According to r2SCAN, TaMoIr2 (I4/mmm, No. 139) has an E_f of -0.49 eV per atom. According to r2SCAN, Y3Mg2Au3Cd (Amm2, No. 38) has an E_f of -0.75 eV per atom. At the r2SCAN+U level, CoFeP2O7 (P1, No. 1) shows an E_f of -2.18 eV per atom. According to r2SCAN, Ba4Ti11O26 (P1, No. 1) has an E_f of -3.37 eV per atom. According to r2SCAN+rVV10, Na3PmDy2Te6 (C2/m) has an E_f of -1.57 eV per atom. At the r2SCAN+rVV10 level, Ca4BiSbI2 (P2/m) shows an E_f of -1.42 eV per atom. At the r2SCAN level, Rb3K2PuO6 (C2/m, No. 12) shows an E_f of -2.08 eV per atom. According to r2SCAN, Hf4IrAu (P4/mmm, No. 123) has an E_f of -0.59 eV per atom. At the r2SCAN level, Ti5Si2P (I4/mcm, No. 140) shows an E_f of -0.90 eV per atom. At the r2SCAN+rVV10 level, cubic K2TeBr6 (Fm-3m, No. 225) shows an E_f of -1.13 eV per atom. According to r2SCAN, Na2BaPa2O7 (I4/mmm, No. 139) has an E_f of -3.29 eV per atom. At the r2SCAN+rVV10 level, La5As4P (Immm, No. 71) shows an E_f of -1.83 eV per atom. According to r2SCAN, Ag2PdGaF6 (P-1, No. 2) has an E_f of -1.81 eV per atom. According to r2SCAN, TiPtGa2 (P4/mmm, No. 123) has an E_f of -0.66 eV per atom. According to r2SCAN+rVV10, CsRbSiO2S (C2/m, No. 12) has an E_f of -2.14 eV per atom. At the r2SCAN+U level, MgFeV(P2O7)2 (P1, No. 1) shows an E_f of -2.46 eV per atom. According to r2SCAN, Co3Si7 (Im-3m, No. 229) has an E_f of -0.24 eV per atom. At the r2SCAN+rVV10 level, Na(H2)(SH) (Pmc21, No. 26) shows an E_f of -0.45 eV per atom. At the r2SCAN level, ThRh4B4 (P42/nmc, No. 137) shows an E_f of -0.63 eV per atom. According to r2SCAN, Zr6Ru5Ir (Immm, No. 71) has an E_f of -0.74 eV per atom. At the r2SCAN+rVV10 level, NiSbSe4 (P2/m, No. 10) shows an E_f of -0.21 eV per atom. According to r2SCAN, Ti2FeNiIr2Ga2 (P-4m2, No. 115) has an E_f of -0.66 eV per atom. According to r2SCAN, Li3Y3HfSe8 (R-3m) has an E_f of -1.88 eV per atom. According to r2SCAN, MoRh2Ir (Cmcm) has an E_f of -0.30 eV per atom.